DFT results

low-density a-InGaZnO4 (ρ = 4.75 g/cm³), O atom (bonded to 1 In, 1 Ga and 1 Zn; 2.89 Å from the defect) at an O vacancy holding one H (charge -1; as H on metal; the missing O was bonded to 2 In and 1 Ga; nearest metals Ga at 1.8 Å, In at 2.2 Å, Zn at 2.7 Å, Ga at 3.0 Å and In at 3.2 Å) / LAK on r²SCAN geometries (remark: such values missed their lab check; a learned potential made the glass; it may ionize in a larger cell; metals trap two of the electrons, and in HSE06 such forms are almost never as stable as charge +1) / ¹⁷O C_Q -3.18 MHz